Calculated properties

Compound, Method, Remark, Distance to the nearest Ta atom (at its lowest site) [Å], Height above the clean surface's outermost atom (at its lowest site) [Å], Bader charge (at its lowest site) [e], Magnitude of its Hirshfeld spin moment (at its lowest site) [μB]
isolated Co adatom on 2 ML of pseudomorphic Ta on Mo(110), r2SCAN+rVV10, functionals disagree on its spin; the added element's arrangement is assumed, 2.47, 1.82, -0.45, 1.77